First-principles data

crystal; symmetry; system; theory; remark; result
Ru₂Al₃; I4/mmm, tetragonal; vacancy-assisted Ir migration, on Al's site, paired with a vacancy of Al, rich limits set by the pure elements or spontaneous vacancies, ignoring other compounds; PBEsol on r2SCAN geometries; "the same calculation in r2SCAN missed its lab check; an upper bound; diffusion in real samples may be far faster"; "activation energy for diffusion including vacancy formation in the ruthenium-rich limit 2.61 eV; activation energy for diffusion including vacancy formation in the aluminum-rich limit 3.73 eV"
zinc-blende gallium monoarsenide; F4̄3m, cubic; Si_As-Si_As pair, charge 0; r2SCAN; "such values missed their lab check; the ground state's spin is unsure; one k-point can split like atoms by about 0.3 eV"; "mean As 3d BE shift vs. defect-free bulk in the initial-state approximation (2 atoms 3.5 Å from the defect centre, lower-valued of 2 groups at this distance) -0.17 eV; As 3d BE shift vs. defect-free bulk in the initial-state approximation (single atom 3.5 Å from the defect centre, higher-valued of 2 environments at this distance) -0.10 eV; As 3d ΔBE (initial state, defective minus perfect crystal, 2-atom average at 4.5 Å from the defect center) -0.13 eV; initial-state As 3d core-level binding energy shift relative to the pristine crystal for an atom 5.3 Å from the defect center -0.06 eV; initial-state As 3d core-level binding energy shift relative to the pristine crystal for an atom 6.0 Å from the defect center 0.03 eV"
zirconium(IV) carbide; Fm3̄m, cubic; vacancy-assisted Ir migration, on C's site, paired with a vacancy of C, rich limits set by the pure elements or spontaneous vacancies, ignoring other compounds; optB86b-vdW on r2SCAN geometries; "the same calculation in r2SCAN missed its lab check; diffusion in real samples may be far faster"; "activation energy for diffusion including vacancy formation in the zirconium-rich limit 2.35 eV; activation energy for diffusion including vacancy formation in the carbon-rich limit 3.54 eV"
gas-phase reaction Hf(N(CH3)2)4 + C6H5OH → Hf(OC6H5)(N(CH3)2)3 + HN(CH3)2; -; "second reactant: a molecular model of a phenolic hydroxyl; surface modeled: an oxidised carbon mask, or a resist"; ωB97M-V//ωB97X-D3(BJ); not checked against measurements; "H(products) − H(reactants) at 298 K -79.8 kJ/mol; Gibbs free energy of reaction at 100 °C and 1 bar -77.4 kJ/mol; Gibbs free energy of reaction at 200 °C and 1 bar -76.4 kJ/mol; Gibbs free energy of reaction at 300 °C and 1 bar -75.2 kJ/mol; Gibbs free energy of reaction at 400 °C and 1 bar -74.0 kJ/mol"
a-InGaZnO (In:Ga:Zn = 1:4:1); -; O atom (neighbours Ga at 1.82 Å (which has 4 O), Ga at 1.85 Å (4 O), Zn at 2.22 Å (5 O)), defect-free, quenched sample 5; r2SCAN ΔSCF; "not checked against measurements; a learned potential made the glass"; O 1s core-level binding energy shift relative to the O average in the defect-free film 0.34 eV
hydroxylated (1̄11) face of monoclinic-phase HfO₂ with singly coordinated OH at 2.3 nm⁻² and bridging OH at 2.3 nm⁻²; -; "band of the bend of OH bonded to three Hf (mixed with the antisymmetric Mo-O stretch of O bonded to Hf and Mo; motion of the slab's own bonds; the lower in wavenumber of 2 such; one mode per cell) at the reacting site after the step O-H* + O-MoO2Cl* → (O)2MoO2* + HCl (earlier: MoO2Cl2 binds at O-H and loses Cl as HCl), 1.3 nm² cell"; r2SCAN+rVV10; "such values missed their lab check in r2SCAN+rVV10; other bonds also changed, which the equation doesn't show; the product may have lower forms; less sure, as it couples to atoms that were held"; vibrational frequency in the harmonic approximation 648 1/cm
dipalladium silicide; P6̄2m, hexagonal; vacancy-assisted Cd migration, on Pd's site, paired with a vacancy of Pd; r2SCAN; not checked against measurements; E_b(solute–vacancy), with E_b > 0 for attraction 0.04 eV
reaction Ru(dmbd)(CO)3* → Ru(CH3C(CH)C(CH2)CH3)(CO)3* + H* on Ru(0001) precovered with 10.1 H per nm²; -; 1.59 nm² cell, dmbd: 2,3-dimethylbutadiene; harmonic transition-state theory on r2SCAN+rVV10//rev-vdW-DF2; "the same calculation in rev-vdW-DF2 missed its lab check on clean surfaces' barriers; a ligand is bound by another atom than usual; the search may have missed a lower arrangement of the layer; may be too fast, as any rise to the separated fragments isn't counted"; "log10(k_1/s⁻¹), forward step, T = 200 °C 7.7; log10(k_1/s⁻¹), forward step, T = 300 °C 8.7; log10(k_1/s⁻¹), forward step, T = 400 °C 9.4"
a-InGaZnO (In:Ga:Zn = 3:2:1); -; "O atom (neighbours Ga at 1.85 Å (which has 4 O), In at 2.19 Å (6 O), In at 2.22 Å (4 O); 3.24 Å from the defect) at an O vacancy (charge 0; the missing O was bonded to 3 In and 1 Zn; nearest metals In at 1.9 Å, Zn at 1.9 Å, In at 2.1 Å, In at 3.2 Å and Zn at 3.5 Å), 1 eV broadening, energy scale calibrated to ZnO's measured peak"; r2SCAN with half a core hole; "such values missed their lab check; a learned potential made the glass; it may ionize in a larger cell"; "O K-edge onset energy (σ = 0.25 Mb) 531.29 eV; spectral centroid E_c of the oxygen K-edge absorption in the range 528 to 548 eV 538.21 eV; location of the 1st of 3 maxima in the O K-edge absorption cross-section 534.0 eV; position of the 2nd of 3 oxygen K-edge absorption peaks 536.3 eV; O K-edge XANES peak position (peak 3 of 3) 544.2 eV"
α-Al2O3; R-3c; N on O's site next to Zn on Al's site, charge +1, spin 1/2, about C1 symmetry, nucleus: Zn with 4 O at 1.84 to 2.01 Å and 1 N at 2.22 Å, part of the defect, 2.22 Å from the atom with the most spin; r2SCAN on HSE06 geometries; "this charge is never the stable one; the isotropic part lacks core polarization"; "isotropic hyperfine coupling constant of ⁶⁷Zn -16.4 MHz; ⁶⁷Zn anisotropic hyperfine constant b (A∥ = a + 2b) -3.81 MHz"
a shorted capacitor of wurtzite AlN (0001) between Ru(0001) electrodes; -; 8 cation planes thick, hcp Ru strained to fit the film, abrupt single-domain model, with 1/3 H added for each outermost cation at its top interface; LDA on r2SCAN+rVV10 geometries; "not checked against measurements; sensitive to the k-mesh"; ferroelectric modulation of the two-interface mean electron barrier (P↑ minus P↓) -0.09 eV
In-Ga-O in the amorphous phase (In:Ga at. ratio 1:5); -; "O atom (bonded to 3 Ga; 2.82 Å from the defect) at an O vacancy holding one H (charge -1; as H on metal; the missing O was bonded to 1 In and 2 Ga; nearest metals Ga at 1.3 Å, Ga at 2.0 Å, In at 2.2 Å, Ga at 3.5 Å and Ga at 3.6 Å)"; r2SCAN; "not checked against measurements; a learned potential made the glass; metals trap two of the electrons, and in HSE06 such forms are almost never as stable as charge +1; without the cell's charged background, about 0.2 eV higher per unit of positive charge; with the core hole its sign may differ"; "O 1s BE shift (initial state only) vs. mean O BE of the defect-free film -0.15 eV; initial-state O 1s core-level shift (CLS) from the same atom's binding energy in the pristine structure -0.35 eV"
H-terminated diamond(100)-(2×1), one H per dimer atom; -; etch step (*C)2(*CH)CH + CF3(g) → (*C)2(*CH)C• + CHF3(g) (CF3• taking H), 1.01 nm² cell; r2SCAN+rVV10; not checked against measurements; "reactant adsorption energy (negative if bound) -0.19 eV; energy of the separated products relative to the separated reactants -0.07 eV; reaction energy from separated reactants to adsorbed products -0.37 eV; desorption energy of the gas-phase product 0.31 eV"
the aqueous cleavage of the Si-As bond of SiH2(OH)-AsH2 (a cluster model of arsenic-doped silicon) by HF with H3O⁺; -; 3 further explicit waters, etchant at 1 mol/L, its parts already together, associative path; r2SCAN-D4/SMD//B3LYP-D4; this method missed its lab check; "ΔG‡(25 °C, largest rise from reactants or any earlier minimum) 52.6 kJ/mol; per-bond log10 TST rate (rate in s⁻¹) for 1 M preassociated etchant at T = 25 °C 3.6"
aqueous conversion of [Ce(H2P2O7)(H2O)7]⁺ (capped square antiprismatic, doublet, ligand bound by 2 phosphoryl O, protonated at phosphoryl O ×2) to [Ce(H2P2O7)(H2O)6]⁺ (square antiprismatic, doublet, ligand bound by 2 phosphoryl O, protonated at phosphoryl O ×2); -; "balanced by liquid water; ligand, in any protonation state: pyrophosphate"; LC-ωPBE-D3(BJ)/SMD//B3LYP-D4 with no outer waters; not checked against measurements; ΔG°(25 °C) -5.4 kJ/mol
C2/m β-Ga₂O₃ with 5.56% Se-for-O substitution (3.2×10²¹ dopants per cm³); -; periodic array of neutral dopants, site beside 3 Ga (1 of them tetrahedral), at the undoped r2SCAN lattice, no spin-orbit coupling; LAK on r2SCAN geometries; "not checked against measurements; the valence band edge is ill-defined"; "calculated band centre of the Se p gap band above the VBM 0.69 eV; calculated minimum energy of the Se p in-gap band above the VBM -0.03 eV; calculated top of the Se p impurity level in the band gap, relative to the valence band maximum 1.16 eV; occupancy of the Se p level in the band gap 100 %; Se-projected weight of the Se p-derived gap state 35 %"
antiparallel bilayer of PbBr₂ in the CdI₂ structure undergoing interlayer sliding from AbC AcB to AbC BaC stacking; -; sites lettered from the bottom, anions in capitals; LDA; not checked against measurements; "lattice constant a (taken from the isolated layer and kept fixed) 4.282 Å; shift in the vacuum electrostatic potential step, Δ(V_above − V_below) 66.1 mV; switchable vertical polarization in 2D (half the absolute difference in areal dipole density between the two states) 0.293 pC/m; energy barrier to lateral sliding of the layers 21.75 meV per unit cell; sliding energy barrier per unit area 1.370 meV/Å²; peak interlayer shear stress τ_max 293 MPa"
VN; P-6m2; Ag migration by the vacancy mechanism, on V's site, paired with a vacancy of V; optB86b-vdW on r2SCAN geometries; "the same calculation in r2SCAN missed its lab check; a structure wasn't relaxed in its final electronic state"; activation energy for diffusion with a frozen-in vacancy concentration 2.34 eV
4H-SiC (P63mc) doped with manganese to 1.3×10²¹ cm⁻³ (2.78% of the silicon sites); -; periodic array of neutral dopants, site beside 4 C (quasi-cubic), at the undoped r2SCAN lattice, site symmetry 3m, no spin-orbit coupling; HSE06 on r2SCAN geometries; "not checked against measurements; another form is close in energy, and other methods may prefer it"; "calculated mean energy of the second-lowest majority-spin Mn d level in the gap above the valence band edge 1.74 eV; calculated bottom of the second-lowest majority-spin Mn d level in the gap (above the valence band edge) 1.66 eV; calculated top of the second-lowest majority-spin Mn d level in the gap (above the valence band edge) 1.86 eV; percentage occupation of the second-lowest majority-spin Mn d-derived level in the band gap 20 %; share on Mn of the second-lowest majority-spin Mn d level in the gap 35 %"
reaction of adsorbed cyclo[CCCH₂CH₂CCHCH₂CH] with adsorbed O to adsorbed cyclo[CCCH₂CH₂CCCH₂CH] and OH on Ir(100); -; -; optB88-vdW//rev-vdW-DF2; not checked against measurements; surface reaction energy ΔE, each adsorbate in its own cell -0.52 eV
antiparallel bilayer of GaSe-type InTe with its upper layer shifted 5/12 of the cell's long diagonal from AbbA AccA stacking; -; sites lettered from the bottom, anions in capitals, AbbA BaaB is at 1/3; r2SCAN+rVV10; not checked against measurements; "total energy relative to AbbA BaaB stacking 11.75 meV per unit cell; interlayer gap Δz between the interfacial atomic planes 3.492 Å"
Si(110), with one H on each top Si atom, then modified (added HF: 2.4 per nm²); -; recoil ejection of SiF3 from the surface, kick along the outward normal to the group SiF3 as a whole, which has 1 Si-Si bond to the surface and whose Si lies 0.95 Å below the highest atom, 1.25 nm² cell at 0 K; r2SCAN; -; "length of its Si-Si bond to the surface (before the kick) 2.33 Å; mean internal Si-F bond length of the group before the kick 1.59 Å; group Bader charge q_Bader before recoil -0.40 e"
GaAlAs2 (P-4m2) with Cd on 6.25% of the Al sites (6.8×10²⁰ cm⁻³); -; ordered alloy, periodic array of neutral dopants, at the undoped r2SCAN lattice, no spin-orbit coupling; TASK on r2SCAN geometries; not checked against measurements; "doping-induced shift of the lowest VBM-derived level -0.601 eV; spectral weight carried by the lowest component of the split valence band maximum 9 %; energy shift upon doping of the second-lowest component of the split valence band maximum 0.132 eV; spectral weight of the second-lowest VBM-derived level 89 %"
the aqueous cleavage of the Si-O bond of Si(OH)-O at a corner of the cube Si8O12, whose other corners bear H (a cluster model of SiO2) by acid hydrolysis with H3O⁺; -; 3 further explicit waters, etchant at 1 mol/L, associative path; ωB97M-V/SMD//B3LYP-D4; "this method missed its lab check; in ωB97M-V/SMD it lies below a neighboring minimum, so is no barrier from that side; probably too high, as the hydronium must stay beside the bond"; ΔG‡ of TS2 (2 H transfers) measured from the separated reactants at 25 °C 95.8 kJ/mol
Mg_Ga substituent at a Ga dangling-bond site with three N back-bonds near the Si₃N₄/polar-GaN interfaces; -; 0.6 Å into the GaN from interface 1, the Ga face, (0001), of GaN against Si3N4; TASK; "one site in one model; shallow levels aren't counted; the defect moves or rebonds away from this site"; "stable charge state at the VBM of GaN 0.00 e; lowest-energy charge state with the Fermi level at the GaN CBM -2 e"
the reaction WF6(g) + 6 Al(CH3)3(g) → W(s) + 6 Al(CH3)2F(g) + 3 C2H6(g); -; -; optB88-vdW//rev-vdW-DF2; this method missed its lab check, putting depositions too far uphill; "electronic energy of reaction -7.57 eV; ΔG_rxn (200 °C, each gas at 1 bar) -8.36 eV; ΔG_rxn (300 °C, each gas at 1 bar) -8.57 eV; ΔG_rxn (400 °C, each gas at 1 bar) -8.77 eV"
the reaction Ni(tmeda)Cl2* → Ni(tmeda)Cl* + Cl* on Ni/Si-terminated NiSi(111) precovered with 5.2 CH3 per nm²; -; 1.54 nm² cell, tmeda: tetramethylethylenediamine; rev-vdW-DF2; DFT didn't follow the whole path; "Ni–Cl distance in the transition state, breaking bond 2.29 Å; magnitude of the imaginary vibrational wavenumber at the saddle point, slab kept rigid 42 1/cm; Q_ads^TS (Bader, net) -0.28 e; zero-point energy correction to the forward activation energy -0.05 eV"
OH on S's site in free-standing monolayer SnS (puckered); -; -; r2SCAN+rVV10; -; q at E_F = E_VBM + E_g/2 1 e
a-InGaZnO (In:Ga:Zn = 10:1:1); -; "O atom (bonded to 3 In and 1 Ga; 2.89 Å from the defect) at interstitial H (charge -1; as H on metal; nearest metals In at 1.8 Å, Zn at 2.7 Å, In at 2.9 Å, In at 3.3 Å and Ga at 3.3 Å)"; r2SCAN; "such values missed their lab check; a learned potential made the glass; the structure isn't a minimum in HSE06; usually not the lowest form at this charge"; "¹⁷O quadrupole coupling C_Q (eQV_zz/h) -2.41 MHz; electric field gradient asymmetry parameter 0.60"
boron nitride; P6₃mc, hexagonal; wurtzite structure, in tension along [0001], other stresses relaxed; r2SCAN; -; lateral strain normal to both the tensile axis and [21̄1̄0] at 12.5% elongation -0.9 %
cobalt monosilicide; P2₁3, cubic; B bound to the Si vacancy; RPBE on rescaled r2SCAN geometries; not checked against measurements; "log10 of the vacancy-to-host-atom ratio at which half of the boron is trapped at 100 °C -49.9; log10 of the vacancy-to-host-atom ratio at which half of the boron is trapped at 400 °C -28.3; log10 of the vacancy-to-host-atom ratio at which half of the boron is trapped at 800 °C -18.2"
In-Ga-O in the amorphous phase (In:Ga at. ratio 3:1); -; "In atom (bonded to 5 O and 1 H; to 5 O without the defect; 2.07 Å from the defect) at interstitial H (charge -1; as H on metal; nearest metals In at 2.0 Å, In at 2.1 Å, In at 2.1 Å, In at 2.4 Å and In at 4.0 Å)"; LAK on r2SCAN geometries; "such values missed their lab check, which had only other elements; a learned potential made the glass; usually not the lowest form at this charge"; nuclear quadrupole interaction constant C_Q(¹¹⁵In) -248 MHz